Computed values

r2SCAN+rVV10 gives a surface Al atom (bonded to F and 3 O; 1.6 Å below the adsorbate-free surface's top heavy atom) beside intact adsorbed H2S on F/a-Al₂O₃ at 7.2 F atoms nm⁻² (coverage = 0.90/nm2) (remark: one small patch, and a learned potential made the glass; the surface is metastable, as it has a lower form; a bond of the surface opens) an Al–F bond length of 1.65 Å, an Al-O bond length (min) of 1.76 Å and an Al-O bond length (max) of 1.85 Å.
r2SCAN+rVV10 predicts that a surface Al atom (bonded to F and 3 N; 1.7 Å below the adsorbate-free surface's top heavy atom; one of 4 alike) beside reacted SiCl4 (split into Cl3Si (on F) and Cl (on Al)) on (0001)-oriented AlN with three-quarters of a monolayer of fluorine atoms, referenced to the topmost aluminum layer (coverage = 1.00/nm2) (remark: the slab has an unscreened polarization field; other products may be lower) has an Al–F bond length of 1.66 Å, an Al-N bond length (min) of 1.89 Å and an Al-N bond length (max) of 1.91 Å.
r2SCAN+rVV10 predicts that an Al atom (bonded to F and 2 C) of gaseous fluorodimethylaluminium (AlMe2F) (free molecule) has an Al–F bond length of 1.66 Å and an Al–C bond length of 1.94 Å.